Calculated properties

Within r2SCAN meta-GGA, a 2D form of Sn2SSe3 is found to have a calculated E_gap of 1.12 eV.